DFT results

The (100) facet of Co2Hf2In (No. 127) (t_film = 7.1 Å) was studied in DFT-HSE06, where its theoretical bandgap energy equals 0.0 eV.
Within DFT-PBEsol, a (110)-cut slab of AuZn2Zr (thickness: approx. 9 Å) is found to have an a-axis length of 4.499 Å, a b of 6.363 Å, a mean NN distance of 2.723 Å and a thickness between the outermost atoms of 7.830 Å.
Within HSE06+D3, BaO4Pb3 (No. 6) is found to have a theoretical density of 8.748 g cm⁻³, a mean NN distance of 2.253 Å, an a-axis length of 5.603 Å, a b of 4.854 Å, a c-axis length of 5.765 Å and a conventional unit cell angle β of 94.83 deg.
Within optB88-vdW, Ti5WRu4 (P4/mmm) is found to have a density of states N(E) averaged over approximately EF ± 0.2 eV of 0.517 states/eV per atom.
Cl3CuRb (No. 139) was studied in DFT-r2SCAN, where its a-axis length equals 6.863 Å, its c-axis length equals 10.27 Å, its theoretical density equals 3.505 g cm⁻³, its mean NN distance equals 2.478 Å and its shortest interatomic distance equals 2.206 Å.
Cu substituting for Pt in Pt6Pd2B (Fm-3m) (1 in 24) was studied in DFT-PBEsol, where its density of states N(E) averaged over approximately EF ± 0.4 eV equals 1.174 states/eV per atom.
Within DFT-HSE06, L21 GeRu2Ti is found to have a theoretical min. direct gap of 0.917 eV.
A (100) film of TiCo2Al (about 9 Å thick (on the ordered crystal's own axes), with Ga for the outermost Al) was studied in DFT-PBEsol (remark: doubtful: the cells may be in different spin or electronic states, so their differences needn't come from the stated change), where its density of states N(E) averaged over approximately EF ± 0.2 eV equals 0.845 states/eV per atom.
In substituting for Sn in AuSnSb2 (I-42d) (1 in 8) was studied in DFT (LDA) (remark: doubtful: it includes the strain energy of another functional's geometry), where its substitution energy E_sub equals 0.1 eV.
Within PET-OMat-S (machine-learned potential), BaNi3 (No. 194) is found to have a G_Hill of 28.62 GPa, a Hill Young's modulus EH of 75.19 GPa, a C11 of 165.1 GPa, a C12 of 57.42 GPa, a C13 of 21.60 GPa and a C33 of 102.3 GPa.
Within DFT-PBEsol, the (10-10) surface of Ti6MnP2 (P-62m) (17.6 Å film) is found to have an E_vac − EF of 3.8 eV.
Nb5BGe3 (P63/mcm) was studied in r2SCAN-L, where its density of states N(E) averaged over approximately EF ± 0.4 eV equals 0.495 states/eV per atom.
A neutral silver vacancy defect (Vac_Ag) in AgAuSn (No. 216) (24-atom supercell, elemental reference states) was studied in mBEEF (remark: doubtful: it includes the strain energy of another functional's geometry), where its energy of formation equals 0.5 eV.
Within v2-sregTM, a substitutional cadmium impurity at the silver site (Cd_Ag) in AgInZr2 (No. 123) (site fraction 1/8) is found to have a density of states N(E) averaged over approximately EF ± 0.4 eV of 0.820 states/eV per atom.
Within DFT-r2SCAN, Cs6K4AgAuBi4 (C2/m) is found to have a theoretical density of 4.984 g cm⁻³, a mean NN distance of 3.385 Å, an a-axis length of 20.36 Å, a b of 6.342 Å, a c-axis length of 10.99 Å and a conventional unit cell angle β of 100.3 deg.
Within r2SCAN+SOC, the (100) surface of LaAg4Al2 (I4/mmm) (10.4 Å film) (remark: doubtful: it includes the strain energy of another functional's geometry) is found to have an E_surf of 1.1 J m⁻².
Within PBE0, a substitutional antimony impurity at the vanadium site (Sb_V) (4-fold site) in O5Sc2V (No. 82) (site fraction 1/5) is found to have a theoretical occupied-unoccupied gap of 1.054 eV, a total spin magnetic moment of the cell of 5 μB and a maximum site-projected spin moment of 1.022 μB.
Within DFT-r2SCAN, a substitutional gallium impurity at the boron site (Ga_B) in B6Y (No. 221) (site fraction 1/24) is found to have an average distance from the dopant site to its 5 nearest neighbors of 2.003 Å and a change in cell volume per atom of 6.331 %.
Within DFT-PBEsol, a substitutional zinc impurity at the aluminum site (Zn_Al) in Al2Ga2Rh3 (No. 166) (site fraction 1/8) is found to have a density of states N(E) averaged over approximately EF ± 0.4 eV of 0.424 states/eV per atom.
BaNaSF (P4/nmm) was studied in PET-MAD-S 1.6 (machine-learned potential), where its average volume per atom equals 23 Å³ per atom.
Within rVV10, a substitutional manganese impurity at the tin site (Mn_Sn) in Sb2SnTe4 (No. 166) (site fraction 1/4) is found to have a total spin magnetic moment of the cell of 5 μB and a maximum site-projected spin moment of 4.322 μB.
Within DFT-PBEsol, the (11-20) facet of BMg (No. 166) (t_film = 9.4 Å) is found to have an E_vac − EF of 4.0 eV.
Within PET-OMat-S (machine-learned potential), In2Se4Zn (No. 111) is found to have a compression modulus of 34 GPa.
Within r2SCAN+D3(BJ), Te3Ti (No. 11) is found to have an E_f of -0.6 eV/atom.